First-principles data

Calculations on the (11-2) surface of CuAl2Si2As5 [C2] with r2SCAN meta-GGA (remark: may be polar) yield an E_surf of 0.81 J m⁻². With r2SCAN meta-GGA, we obtain for the (001) surface of Fe3Co3Rh2 [P4/mmm] an E_surf of 2.22 J m⁻². With r2SCAN meta-GGA, we obtain for the (21̄1̄2) facet of LaAlTeO₆ [P312, No. 149] an E_surf of 1.22 J m⁻². Calculations on the (112̄0) facet of AlSiCN [P3m1, No. 156] with r2SCAN meta-GGA yield an E_surf of 2.65 J m⁻². Calculations on the (123̄2) facet of Mg₃V₂O₈ [R3̄m, No. 166] with r2SCAN meta-GGA (remark: perhaps lowered by a distortion) yield an E_surf of 1.19 J m⁻². With r2SCAN meta-GGA, we obtain for the (001) surface of Mg3Sb2 [C2/m] an E_surf of 0.35 J m⁻². With r2SCAN meta-GGA, we obtain for the (100) surface of Rb2HfO3 [Cmc21] an E_surf of 0.25 J m⁻². With r2SCAN meta-GGA, we obtain for the (211) facet of W₃Tc [Fm3̄m, No. 225] an E_surf of 3.36 J m⁻². Calculations on the (0001) facet of ScInSe₂ [R3̄m, No. 166] with r2SCAN+rVV10 (remark: may be polar) yield an E_surf of 0.62 J m⁻². With r2SCAN meta-GGA, we obtain for the (110) facet of Y₄ZrRu₂N [C2/c, No. 15] an E_surf of 1.35 J m⁻². With r2SCAN+rVV10, we obtain for the (101̄0) facet of Ba₆HfTe₄S₆ [P3̄, No. 147] an E_surf of 0.39 J m⁻². Calculations on the (101̄1) facet of AlSi₇C₇N [R3m, No. 160] with r2SCAN meta-GGA (remark: may be polar) yield an E_surf of 3.63 J m⁻². With r2SCAN meta-GGA, we obtain for the (112̄0) facet of LaB₃O₆ [P6₃, No. 173] an E_surf of 0.45 J m⁻². Calculations on the (21̄1̄3) facet of CaNd₆Sc₇Te₁₄ [R3̄, No. 148] with r2SCAN meta-GGA yield an E_surf of 0.49 J m⁻². With r2SCAN+rVV10, we obtain for the (211) facet of Zr₃TiO₈ [P2₁, No. 4] an E_surf of 1.50 J m⁻². With DFT (PBEsol), we obtain for the (411) surface of Ba4CdSb3O12 [Im-3m] an E_surf of 0.86 J m⁻². Calculations on the (101) surface of Pb4Sn2TaSbO13 [P21] with r2SCAN meta-GGA yield an E_surf of 0.93 J m⁻². With r2SCAN meta-GGA, we obtain for the (110) facet of CsRb₂Hf₃Ge₃TaO₁₆ [Cmc2₁, No. 36] an E_surf of 0.65 J m⁻². Calculations on the (132) facet of Zr₃Os₂AuSb₃ [Imm2, No. 44] with DFT (PBEsol) (remark: may be polar) yield an E_surf of 1.70 J m⁻². With r2SCAN meta-GGA, we obtain for the (101) surface of CsBa2SiO4F [I4/mcm] an E_surf of 0.59 J m⁻². With r2SCAN meta-GGA, we obtain for the (101̄2) facet of Mg₂W₃O₈ [P6₃mc, No. 186] (remark: may be polar) an E_surf of 1.83 J m⁻². Calculations on the (001) facet of Mg₂VO₃ [I4/mmm, No. 139] with r2SCAN meta-GGA (remark: may be polar) yield an E_surf of 1.24 J m⁻². Calculations on the (011̄2) facet of Zr₅Ti₃Tc [R3, No. 146] with r2SCAN meta-GGA yield an E_surf of 1.86 J m⁻². With r2SCAN meta-GGA, we obtain for the (131) facet of TiAl₉ [Cmmm, No. 65] an E_surf of 1.13 J m⁻². Calculations on the (101) facet of CsAlSb₄ [Pnma, No. 62] with r2SCAN+rVV10 yield an E_surf of 0.53 J m⁻². Calculations on the (210) facet of Ca₆CBi₂O [Fm3̄m, No. 225] with r2SCAN meta-GGA (remark: may be polar) yield an E_surf of 0.87 J m⁻². Calculations on the (100) facet of RbBaAsSe₄ [Pnma, No. 62] with r2SCAN+rVV10 yield an E_surf of 0.20 J m⁻². Calculations on the (101) surface of FeAl [P4/mmm] with r2SCAN meta-GGA yield an E_surf of 1.65 J m⁻². With r2SCAN+rVV10, we obtain for the (111) facet of AgPbBi₃Te₃ [Pm3̄m, No. 221] an E_surf of 0.37 J m⁻². Calculations on the (100) facet of Cs₂LuGaO₄ [P1, No. 1] with r2SCAN meta-GGA yield an E_surf of 0.73 J m⁻². With r2SCAN+rVV10, we obtain for the (0001) surface of Bi2PTe3IBr2 [P31m] (remark: may be polar) an E_surf of 0.18 J m⁻². Calculations on the (211) facet of CsHgBr₃ [Pm3̄m, No. 221] with r2SCAN+rVV10 yield an E_surf of 0.19 J m⁻².